Q: What does HSE06 on r2SCAN geometries give for a Ga atom (bonded to 4 O; 3.65 Å from the defect) at an O vacancy holding one H (charge +1; as H on metal; the missing O was bonded to 2 In and 2 Zn; nearest metals In at 1.9 Å, In at 2.4 Å, Zn at 2.8 Å, Zn at 2.8 Å and Zn at 3.0 Å) in amorphous InGaZnO4 quenched at 270 K/ps (remark: such values missed their lab check; a learned potential made the glass)?
A: The C_Q(⁷¹Ga) is 15.4 MHz.